When cubic gold dialuminide (AuAl2) (space group Fm-3m, cubic) is calculated with DFT (r2SCAN), the DOS_bulk(EF) is 0.292 states/(eV atom). We ran PBEsol + non-self-consistent spin-orbit coupling on rescaled r2SCAN geometries on cubic triniobium aluminide (Nb3Al) (space group Pm-3n, cubic) and found that its DOS_bulk(EF) is 1.67 states/(eV atom).